Formula  Symmetry  System  Functional  Remark  Result
Rh2CuGe  Fm-3m  Ir substitutional on Rh (IrRh), substituted fraction x = 1/16  DFT (PBEsol)  -  density of states within about 0.4 eV of the Fermi level 0.442 states/eV per atom
inverse spinel NiFe2O4  Imma  neutral O-site vacancy (VO) (next to 2 Fe and 2 Ni), periodic cell with 28 atoms  DFT (PBEsol)  doubtful  density of states within about 0.4 eV of the Fermi level 0.620 states/eV per atom; spin polarisation near the Fermi level -75.37 %; net spin moment of the cell 16 μB; largest spin moment on one atom 3.243 μB
MgPt2Si2  C2/m  -  DFT (PBEsol)  -  density of states within about 0.4 eV of the Fermi level 0.280 states/eV per atom
MoCuAl2  P4/mmm  neutral Cu-site vacancy (VCu), periodic cell with 32 atoms  DFT (r2SCAN)  -  density of states within about 0.4 eV of the Fermi level 0.380 states/eV per atom; spin polarisation near the Fermi level 26.50 %; largest spin moment on one atom 0.592 μB
CoPd3Ni4  C2/m  Zn substitutional on Co (ZnCo), substituted fraction x = 1/4  DFT (PBEsol)  -  density of states within about 0.4 eV of the Fermi level 1.327 states/eV per atom; spin polarisation near the Fermi level -59.42 %; net spin moment of the cell 19.5 μB; largest spin moment on one atom 2.010 μB
TiSn3S5Se3  P1  neutral S vacancy (site 2 of 5), 24-atom cell  rVV10  -  density of states within about 0.4 eV of the Fermi level 0.210 states/eV per atom
SrRhIrGe2  I-4m2  neutral Ge-on-Rh antisite (GeRh), periodic cell with 25 atoms  DFT (r2SCAN)  -  density of states within about 0.4 eV of the Fermi level 0.356 states/eV per atom
ZrTaIr6  P4/mmm  neutral Ta-site vacancy (VTa), periodic cell with 32 atoms  HISS  -  density of states within about 0.4 eV of the Fermi level 0.483 states/eV per atom
CaCuBi  P31m  neutral Ca-site vacancy (VCa), periodic cell with 27 atoms  DFT (PBEsol)  -  density of states within about 0.4 eV of the Fermi level 0.284 states/eV per atom
Ti4O5  I4/m  Cd substitutional on Ti (CdTi), substituted fraction x = 1/16  DFT (PBEsol)  -  density of states within about 0.4 eV of the Fermi level 0.406 states/eV per atom
Mg3Ag2Al7  R-3m  neutral Mg-site vacancy (VMg) (20-fold site), periodic cell with 48 atoms  DFT (r2SCAN)  -  density of states within about 0.4 eV of the Fermi level 0.329 states/eV per atom
Ru2Ni5Ge2Si2  P3m1  Pt substitutional on Ni (PtNi) (next to 1 Ge, 3 Ni, 6 Ru and 4 Si), substituted fraction x = 1/15  DFT (r2SCAN)  -  density of states within about 0.4 eV of the Fermi level 0.567 states/eV per atom
TiCoSi  P4/nmm  neutral Co-on-Ti antisite, 24-atom cell  DFT (LDA)  -  density of states within about 0.4 eV of the Fermi level 0.827 states/eV per atom; net spin moment of the cell 0.000 μB; largest spin moment on one atom 0.000 μB
Ca7Sn2GeN2  Cmmm  neutral Ca-site vacancy (VCa) (site 3 of 4), periodic cell with 24 atoms  DFT (r2SCAN)  -  density of states within about 0.4 eV of the Fermi level 0.400 states/eV per atom
CaCuSn  P31m  neutral Ca vacancy, 27-atom cell  optPBE-vdW  -  density of states within about 0.4 eV of the Fermi level 0.492 states/eV per atom
SnCd3TeSe3  Fmm2  -  BEEF-vdW  -  density of states within about 0.4 eV of the Fermi level 0.180 states/eV per atom
PtGaSi  P4/nmm  neutral Ga-on-Si antisite (GaSi), periodic cell with 24 atoms  hybrid DFT (HSE06)  -  density of states within about 0.4 eV of the Fermi level 0.297 states/eV per atom
HfW3N2  P4mm  neutral W vacancy (site 2 of 3), 24-atom cell  hybrid DFT (HSE06)  -  density of states within about 0.4 eV of the Fermi level 0.319 states/eV per atom
Mg4YPt2  P42/mnm  neutral B in an interstitial position (B_i), periodic cell with 28 atoms  hybrid DFT (HSE06)  -  density of states within about 0.4 eV of the Fermi level 0.404 states/eV per atom
HfNi2B2  I4/mmm  Zr substitutional on Hf (ZrHf), substituted fraction x = 1/5  hybrid DFT (HSE06)  -  density of states within about 0.4 eV of the Fermi level 0.358 states/eV per atom
Ca3Cd4  Immm  -  BEEF-vdW  -  density of states within about 0.4 eV of the Fermi level 0.696 states/eV per atom
Sb3Se4  -  neutral Se vacancy (6-fold site) in a sheet, 28-atom cell  DFT (PBEsol)  doubtful: the average over energy may be far from the value at the Fermi level itself, and can even change the other way  density of states within about 0.4 eV of the Fermi level 0.262 states/eV per atom
Ti4Co7Ge6  Im-3m  neutral Co-site vacancy (VCo) (6-fold site), periodic cell with 34 atoms  HISS  -  density of states within about 0.4 eV of the Fermi level 0.471 states/eV per atom
Ti3MoCo2SiGe2  Pm  -  DFT (LDA)  -  density of states within about 0.4 eV of the Fermi level 0.625 states/eV per atom